Calculated properties

formula & space group & system & functional & result & lab value \\
\hline
InGaScN3 & I4mm & - & SevenNet-0 (machine-learned potential) & lowest zone-center optical phonon frequency (negative if imaginary) -47.38 1/cm & - \\
ordered CuCd0.5Zn0.5O2 & P4/mmm & - & SevenNet-l3i5 (machine-learned potential) & lowest zone-center optical phonon frequency (negative if imaginary) 94.97 1/cm & - \\
cubic diamond (C) & - & biaxially strained by +3% in the (110) plane, cell otherwise fixed & GFN1-xTB (tight binding) & lowest zone-center optical phonon frequency (negative if imaginary) 1215 1/cm & - \\
ordered Ge0.5Sn0.5O2 & Cmmm & ε_[010] = -1.5%, uniaxial & DFT-PBEsol & lowest zone-center optical phonon frequency (negative if imaginary) 112.0 1/cm & - \\
marcasite-type RuAs2 & - & - & DFT-PBE & lowest zone-center optical phonon frequency (negative if imaginary) 125.5 1/cm & - \\
ordered Ba0.5Ca0.5SnO3 & Pm & - & MACE-MPA-0 (machine-learned potential) & lowest zone-center optical phonon frequency (negative if imaginary) -75.05 1/cm & - \\
NaBi2NbO6 & P4mm & - & SevenNet-l3i5 (machine-learned potential) & lowest zone-center optical phonon frequency (negative if imaginary) -145.0 1/cm & - \\
AlB2-type ZrB2 & P6/mmm & - & DFT-PBE & lowest zone-center optical phonon frequency (negative if imaginary) 448.4 1/cm & - \\
L10 PdPt & - & (001)-plane biaxial strain: -0.5% & rVV10 & lowest zone-center optical phonon frequency (negative if imaginary) 133.7 1/cm & - \\
ScNbH2 & Pmmm & +1.6% uniaxial strain along [100] & DFT-PBE & lowest zone-center optical phonon frequency (negative if imaginary) 140.2 1/cm & - \\
fluorite-type SrCl2 & - & biaxially strained by +2% in the (001) plane, cell otherwise fixed & DFT-PBE & lowest zone-center optical phonon frequency (negative if imaginary) 111.0 1/cm; average high-frequency dielectric constant 2.825; static refractive index n(0) averaged over directions 1.681; birefringence Δn (ne − no) -0.004 & unstrained SrCl2 (Fm-3m): refractive index = 1.65 (at 589 nm); unstrained SrCl2 (fluorite, Fm-3m): electronic permittivity = 2.72 (low temperature) \\
ZnSiN2 & P3m1 & - & PET-OMAD-S (machine-learned potential) & lowest zone-center optical phonon frequency (negative if imaginary) 181.0 1/cm & - \\